compound; space group; theory; calculated bandgap [eV]
rhombohedral BaAg3Si; R3m; HSE06; 0.00